First-principles data

| crystal | symmetry | method | remark | heat of formation [eV atom⁻¹] |
|---|---|---|---|---|
| Al<sub>4</sub>ZrNbO<sub>10</sub> | #38 | GGA-PBEsol | - | -2.95 |
| WMo<sub>2</sub>NbO<sub>8</sub> | #10 | r²SCAN | - | -2.22 |
| Hf<sub>4</sub>AlC<sub>2</sub>As | #187 | GGA-PBEsol | - | -0.89 |
| Pb2ZnSnTe4 | R3m | HSE06 | doubtful: it includes the strain energy of another functional's geometry | -0.34 |